First-principles data

* Al2Ag2Co (space group No. 107), Ga_Al (12-fold site), 1 out of 10: LDA D(E) averaged from about 0.4 eV below to about 0.4 eV above E_F 0.547 states/eV per atom, spin polarisation of the electronic states near the Fermi level -7.10 %, cell spin magnetic moment 1.683 μ_B, maximum atom-resolved spin moment 0.350 μ_B
* Bi8Te3 (space group No. 166): r2SCAN+rVV10 Voigt–Reuss–Hill shear modulus 19.71 GPa, aggregate Young's modulus Y (VRH) 49.90 GPa, elastic stiffness c11 76.05 GPa, elastic stiffness c12 24.40 GPa, elastic stiffness c13 24.84 GPa
* Cu3Pd2 (space group No. 12), O_i^0, Cu-rich case, periodic cell with 30 atoms: r²SCAN defect formation enthalpy ΔH_f 0.22 eV
* CdCu2SiSe2Te2 (space group No. 5): DSH calculated width of the largest electronic gap close to E_F 1.417 eV, calculated energy separation between the highest filled and lowest empty states 1.417 eV
* Cu5Mg (space group No. 216), Pb_Mg, 1 out of 4: BLYP D(E) averaged from about 0.4 eV below to about 0.4 eV above E_F 0.325 states/eV per atom
* Sn4GeSi3 (space group No. 38), P_Ge, 1 out of 4: LDA (remark: doubtful: it includes the strain energy of another functional's geometry) substitution energy 0.20 eV
* RbCsH2Cl4(100) surface (space group No. 97), 14.3 Å slab: SG4 calculated min. direct gap 5.269 eV
* Co2CuSn4 (space group R-3m), (0001) surface, 8.7 Å film: r²SCAN D(E) averaged from about 0.2 eV below to about 0.2 eV above E_F 0.546 states/eV per atom
* AlGaZr4 (space group No. 124), Sn_Ga, 1 out of 4: PBEsol D(E) averaged from about 0.4 eV below to about 0.4 eV above E_F 1.067 states/eV per atom
* CoTe2 (space group C2/m), (110) surface, 10.0 Å film: HSE06 (remark: doubtful: it includes the strain energy of another functional's geometry) surface energy 0.77 J m-2
* ZnGaAlSe3Te (space group P1), As substituting for Te, 1 in 5: r²SCAN substitution energy 1.12 eV
* LuSc3C3 (space group Cc): r2SCAN+SOC (remark: doubtful: it includes the strain energy of another functional's geometry) formation enthalpy -0.67 eV atom⁻¹
* ZnSe(110) surface (space group No. 136), 12.1 Å slab: LDA (remark: doubtful: the cell's symmetry or starting geometry may have kept it from a lower structure) work function Φ 4.59 eV; vs observed: ZnSe (F-43m): work function 4.84 eV
* Zn5Mn2 (space group No. 15): HISS (remark: not the ground state) magnetization M 1.19 μB per atom
* Ba2As (space group No. 62), Ge_As, 1 out of 8: r²SCAN D(E) averaged from about 0.4 eV below to about 0.4 eV above E_F 0.686 states/eV per atom
* Ga2InTe4(101) surface (space group No. 121), 10.9 Å slab: vdW-DF3-opt1 EA 4.84 eV